DFT results

formula; space group; system; functional; remark; result
amorphous Al2O3 with 7.2 OH per nm²; -; "reaction Mo(MeCp)(CO)2(NO) → Mo(MeCp)(CO)(NO)* + CO (Mo(MeCp)(CO)2(NO) = dicarbonyl(methylcyclopentadienyl)(nitrosyl)molybdenum) at a full inhibitor layer of aniline (bound by aniline + OH* → C6H6N* + H2O; 4.5 per nm²), 1.11 nm² cell"; optB88-vdW//r²SCAN+rVV10; "not checked against measurements; a structure isn't fully relaxed; a surface atom is drawn up, over an unknown barrier; from a constrained structure, not a true saddle; one patch of a glass that a learned potential made; the slab has a lower form"; "saddle-point energy relative to the isolated reactants 5.58 eV; energy barrier with respect to the adsorbed state 6.34 eV; ΔE‡ shift of the TS level by the inhibitor (inhibited − uninhibited, best site on each) 5.54 eV"
a-SiO2 (4.1 OH/nm²); -; "reaction O-H* + HfI4 → O-HfI3* + HI at a full inhibitor layer of trimethoxy(propyl)silane (bound by Si(nPr)(OMe)3 + H* → SiC5H13O2* + CH4O; 2.8 per nm²), supercell area of 1.45 nm²"; rev-vdW-DF2//r²SCAN+rVV10; "not checked against measurements; one patch of a glass that a learned potential made; the slab has a lower form"; "saddle-point energy relative to the isolated reactants 1.63 eV; energy barrier with respect to the adsorbed state 2.09 eV; ΔE‡ shift of the TS level by the inhibitor (inhibited − uninhibited, best site on each) 2.22 eV; reaction energy to the adsorbed products, relative to the separated reactants 1.62 eV; overall reaction energy, separated reactants to separated products 0.94 eV"
Al (fcc) Σ=3 asymmetric tilt boundary, GB planes (11 11 -1)/(115), rotation axis [1-10]; -; -; DFT (r2SCAN); -; largest cavity radius, center to nearest nucleus 2.13 Å
oxidation by aqueous H2O2 of the Si–H bond in SiGe modeled as a SiH(GeH3)2–H cluster; -; 3 additional explicit water molecules, 1 M etchant, stepwise oxidation; LC-ωPBE-D3(BJ)/SMD//B3LYP-D4; this method missed its lab check; "Gibbs energy of activation at 25 °C taken as the largest increase from the reactants or any preceding minimum 166.0 kJ mol⁻¹; log10 of the Eyring rate constant per bond (s⁻¹) at 25 °C and 1 M etchant -16.3"
the intrinsic stacking fault on (111) in a random zinc-blende Ga0.25Al0.75Sb alloy; -; without segregation; DFT (r2SCAN); -; normal displacement across the fault (positive for expansion) 0.033 Å
an isolated pair of neutral Hf and Ta atoms; -; lowest electronic state found, the interaction energy over the bare nuclei's repulsion; scalar-relativistic r²SCAN; "not checked against measurements; lacks spin-orbit coupling, which matters here"; "screening function Φ(R = 1.1 Å) 0.00222; screening function Φ(R = 1.2 Å) 0.00148; screening function Φ(R = 1.3 Å) 0.000972; screening function Φ(R = 1.4 Å) 0.000620; screening function Φ(R = 1.5 Å) 0.000380; screening function Φ(R = 1.6 Å) 0.000219"
theta-TaN; P-6m2; -; r²SCAN+SOC; not checked against measurements; "G/A (ballistic) across (0001) 0.00938 ×10¹⁵ S/m²; G/A (ballistic) across (10-10) 0.0116 ×10¹⁵ S/m²; G/A (ballistic) across (11-20) 0.0116 ×10¹⁵ S/m²; G/A (ballistic) across (10-11) 0.0111 ×10¹⁵ S/m²; average Sharvin conductance per unit area over all plane orientations 0.0111 ×10¹⁵ S/m²"
amorphous In-Ga oxide (In:Ga = 1:2); -; "Ga atom (neighbours O at 1.84, 1.93, 1.93 and 1.95 Å; nearest metal Ga at 3.03 Å; 1.9 Å from the defect) at an O vacancy (charge +1; the missing O was bonded to 1 In and 2 Ga; nearest metals In at 1.9 Å, Ga at 1.9 Å, Ga at 2.3 Å, Ga at 3.1 Å and Ga at 3.7 Å)"; DFT (r2SCAN); "not checked against measurements; a learned potential made the glass; this method's Ga and In couplings were 30 to 70% too small in two measured radicals; the isotropic part lacks core polarization; this form is never the stable one in HSE06"; "isotropic component of the ⁶⁹Ga hyperfine coupling tensor 881 MHz; ⁶⁹Ga principal hyperfine coupling (smallest in magnitude) 845 MHz; intermediate-magnitude ⁶⁹Ga A-tensor principal component 848 MHz; principal ⁶⁹Ga hyperfine coupling constant of largest magnitude 949 MHz"
lanthanum-doped wurtzite AlN, 8.33% of cation sites, column-ordered along the c direction; -; no external stress, supercell composition Al44La4N48; DFT (PBEsol); the same calculation in r2SCAN+rVV10 missed its lab check; thickness-mode electromechanical coupling coefficient kt² 3.6 %
diamond (carbon); -; point defect Cd_C, charge state -2; DFT (r2SCAN); -; Cd displacement from the ideal lattice site 0.00 Å
Br loss from CH3Br* to give CH3* and Br* on the Si-terminated (210) facet of TiSi (axis convention b < c < a); -; -; harmonic transition-state theory on rev-vdW-DF2; this method missed its lab check on barriers; "log10 of the forward rate constant in s⁻¹ at 200 °C 5.0; log10 of the forward rate constant in s⁻¹ at 300 °C 6.3; log10 of the forward rate constant in s⁻¹ at 400 °C 7.3; log10 of the reverse rate coefficient in s⁻¹ per surface site at 300 °C, for unit coverages of the reacting species -2.9; common logarithm of the reaction probability per molecule striking the surface from the gas at 300 °C -2.3"
cubic zinc-blende AlN with 12.5% of the cations substituted by Zn and 12.5% by Zr; -; 0 GPa, Al36Zn6Zr6N48 quasirandom supercell, single configuration; DFT (r2SCAN); not checked against measurements; cell parameter a 4.475 Å
oxygen vacancy (V_O) close to the interface of arsenic-terminated GaAs(001) with Al2O3; -; 1.8 Å into the amorphous Al2O3 from interface 1, the upper As-terminated (001) face of GaAs against Al2O3, total charge +1, reaction: H in the O vacancy → the vacancy + H on a nearby anion; DFT (r2SCAN); "one path at one site in one model; only H's modes are counted; not checked against measurements"; "ΔZPE of the forward barrier for H -0.071 eV; ZPE(TS) − ZPE(initial state), D isotope -0.050 eV; zero-point vibrational energy correction to the reverse activation barrier, ordinary hydrogen (¹H) -0.156 eV; ΔZPE of the reverse barrier with deuterium -0.110 eV; ZPE(final state) − ZPE(initial state), H isotope 0.085 eV; change in reaction energy due to zero-point energy, deuterated 0.060 eV"
bare Si0.5Ge0.5(100), with buckled dimers (p(2×2)); -; "Al atom (in C2H6Al; bonded to 2 C, and to Ge and Si of the surface) of reacted AlMe3 (split into C2H6Al (on Ge and Si) and CH3 (on Si)), coverage 0.82 per nm²"; PBEsol ΔSCF on r²SCAN+rVV10 geometries; "its lab check passed, but had no case like this; one random arrangement of the alloy; its calibration, in a metal, may not carry over; other products may be lower"; Al 2p3/2 core-level binding energy (CLBE, from the surface's pre-adsorption vacuum level, aligned to one measured peak) 78.82 eV
the gas-phase dissociation BF2(OH) → BF(OH) + F; -; -; PBE0-D3(BJ)//ωB97X-D3(BJ); not checked against measurements; dissociation energy at 0 K 7.06 eV
amorphous In-Ga oxide (In:Ga = 2:1); -; "In atom (with a share of the trapped electrons; neighbours O at 2.14, 2.19, 2.31 and 2.36 Å; nearest metal In at 2.84 Å; 1.7 Å from the defect) at an O vacancy (charge 0; the missing O was bonded to 2 In and 1 Ga; nearest metals In at 1.7 Å, In at 1.7 Å, Ga at 2.6 Å, Ga at 3.1 Å and Ga at 3.3 Å)"; LAK ΔSCF on r²SCAN geometries; "not checked against measurements; a learned potential made the glass; it may ionize in a larger cell"; ΔBE(In 3d) relative to the In mean in the defect-free film -0.80 eV
a-InGaZnO4 obtained at a quenching rate of 3 K ps⁻¹; -; O atom (bonded to 1 In and 2 Ga at 1.83 to 2.21 Å), pristine, quenched model 7; DFT (r2SCAN); "such values missed their lab check; a learned potential made the glass"; "¹⁷O quadrupole coupling constant (C_Q) 5.29 MHz; η (EFG) 0.77"
cubic iridium; Fm-3m, no. 225; B atoms dispersed at random in the lattice interstices, c = 2.9/100 per lattice site; DFT (PBEsol); -; g(E_F), electronic density of states per atom at the Fermi level 0.89 states/(eV atom)
La-doped polar orthorhombic ZrO2 (Pca2₁) with La on 6.25% of cation sites and charge-compensating vacancies on 1.56% of O sites; -; (111) film, in-plane biaxial strain +2%, a single quasi-random Zr30La2O63 configuration; DFT (LDA); not checked against measurements; "cell parameter a 5.276 Å; b-axis lattice parameter 5.082 Å; cell length c 5.108 Å"
aqueous-phase attack of the OH⁻ ion that cleaves the Si–N bond of Si(NH2)2(OH)-NHSiH3 (a cluster representing silicon nitride); -; no further explicit waters, etchant at 1 mol/L, associative path; r²SCAN-D4/SMD//B3LYP-D4; "this method missed its lab check; with so few waters the separated reactants lie too high, so the etchant seems too reactive"; "relative Gibbs energy of the pre-reactive complex (25 °C, separated reactants as zero) -38.6 kJ mol⁻¹; ΔG at 25 °C from the separated reactants to the first transition state (Si–O bond formation with hydrogen transfer) 27.3 kJ mol⁻¹; free energy of the adduct intermediate relative to the isolated reactants at 25 °C -14.6 kJ mol⁻¹; ΔG(separated reactants → TS2) for Si–N bond cleavage with transfer of hydrogen at 25 °C 31.7 kJ mol⁻¹; Gibbs free energy of the product complex relative to the separated reactants at 25 °C -53.5 kJ mol⁻¹"
a-MoO3 vs. a-HfO2 substrate pair (the former modeling Mo native oxide with 4.1 OH/nm², the latter with 6.7 OH/nm²); -; "initial uptake of MoO2Cl2 after the inhibitor 3-hexyne (100 Pa; a layer with a one-molecule gap in each cell wherever it stays), at 10 Pa precursor"; transition-state theory on rev-vdW-DF2//r²SCAN+rVV10 (no better than guessing on published processes); "this method missed its lab check on sticking probabilities; first steps on ideal surfaces, not a film's selectivity; one patch of a glass that a learned potential made; the limits are for a further step that takes 1 s or no time; this approach missed its lab check on selectivity; uptake on oxidised Mo is rough"; "lower limit of log10 of the uptake rate on oxidised Mo over that on HfO2 at 250 °C -7.1; lower limit of log10 of the uptake rate on oxidised Mo over that on HfO2 at 400 °C -6.4; lower limit of log10 of the uptake rate on oxidised Mo over that on HfO2 at 550 °C -5.6; log10(r_ox-Mo/r_HfO2) upper bound (250 °C) -2.2; log10(r_ox-Mo/r_HfO2) upper bound (400 °C) -2.6; log10(r_ox-Mo/r_HfO2) upper bound (550 °C) -2.5"
F-terminated m-HfO2(-111) (18.3 F nm⁻²); -; "surface Hf atom (bonded to 3 O and 3 F, and to N of the adsorbate; 2.2 Å below the adsorbate-free surface's top heavy atom) beside intact adsorbed aniline, areal coverage of 0.76 per square nanometer"; r²SCAN on r²SCAN+rVV10 geometries; "the surface is metastable, as it has a lower form; a bond of the surface opens"; Q_Bader of Hf (ground state) 2.65 e
Y-doped monoclinic HfO2 (P21/c) with 6.25% of cation sites doped, charge-compensating O vacancies on 1.56% of O sites and uncompensated O vacancies on a further 1.56%; -; 0 GPa, Hf30Y2O62 quasirandom supercell, single configuration; DFT (LDA); not checked against measurements; energy relative to the polar orthorhombic Pca2_1 phase -33.4 meV per formula unit
tetragonal niobium trialuminide; I4/mmm, no. 139; (100) surface, D022 structure, 15.3 Å slab, relaxed in the 1×1 cell, cut between atomic planes 1.92 Å apart, with Nb and Al outermost on both sides; DFT (r2SCAN); -; workfunction 4.4 eV